Q: What does r2SCAN+rVV10 give for hexagonal Ca₂SeS (P6₃/mmc, #194)?
A: The bulk modulus is 58 GPa.

Q: What does r2SCAN+U give for triclinic CuTa₁₆Mo₇O₄₈ (P1, #1)?
A: The bulk modulus is 123 GPa.

Task: estimate the DFT-PBEsol result for Ni2PtGa (P4/mmm).
Answer: bulk modulus 219 GPa

Task: estimate the DFT (r2SCAN) result for rhombohedral Ba₂Ta₁₅O₃₂ (R3̄, #148).
Answer: bulk modulus 146 GPa

Task: estimate the DFT (r2SCAN) result for Sr4Al5SiAsO12 (I-4).
Answer: bulk modulus 90 GPa

Q: What does DFT (r2SCAN) give for trigonal ZrGa₂Al (P3̄m1, #164)?
A: The bulk modulus is 105 GPa.

Task: estimate the r2SCAN+D4 result for 3R-tantalum diselenide.
Answer: bulk modulus 43 GPa
Experimentally, TaSe2 (phase not stated) has a bulk modulus of 44 GPa.

Q: What does DFT (r2SCAN) give for Ca2Zr3O8 (R-3m)?
A: The bulk modulus is 121 GPa.

Task: estimate the DFT (r2SCAN) result for tetragonal Mo₂₃Rh₄Al₃ (P4/mmm, #123).
Answer: bulk modulus 257 GPa

Task: estimate the r2SCAN+U result for trigonal Cs₃Ce(PO₄)₂ (P3̄m1, #164).
Answer: bulk modulus 54 GPa

Q: What does DFT (r2SCAN) give for CdIn15O24 (P2/c)?
A: The bulk modulus is 164 GPa.

Task: estimate the r2SCAN+rVV10 result for orthorhombic MgInO(PO₄) (Pnma, #62).
Answer: bulk modulus 103 GPa